formula & space group & system & method & remark & result \\
\hline
Si-I & - & Ge substitutional paired with a N substitutional, spin state with total moment 0 μB for defect charge +1 and 1 μB for defect charge 0 & HISS & such values missed their lab check & emission width at 0 K (hole capture at charge 0) 0.07 eV \\
4H-SiC & - & Mg dopant on a Si site paired with a Ti dopant on a Si site, Si_k–Si_k site pair, M(q = -1) = 1 μ_B, M(q = -2) = 0 μ_B & DD-r2SCAN & such values missed their lab check & emission width at 0 K (electron capture at charge -1) 0.44 eV; emission width at 0 K (hole capture at charge -2) 0.36 eV \\
wurtzite AlN & P63mc & interstitial N, net spin 1 μB at charge -2 and 0 μB at charge -3 & DD-r2SCAN & one charge is never the lowest (negative U); such values missed their lab check & emission width at 0 K (hole capture at charge -3) 0.64 eV \\
o-HfO$_2$ & Pca2$_1$ & Si dopant on a Hf site, spin state with total moment 1 μB for defect charge -1 and 0 μB for defect charge -2 & HISS & such values missed their lab check & emission width at 0 K (hole capture at charge -2) 0.64 eV \\
ZrHfO$_4$ & Pc & oxygen–zirconium divacancy, O site, 1 Hf + 2 Zr neighbours at a mean 2.11 Å, net moment 1 μB at charge -1 and 0 μB at charge -2 & HISS & one charge is never the lowest (negative U); such values missed their lab check & emission width at 0 K (electron capture at charge -1) 0.59 eV \\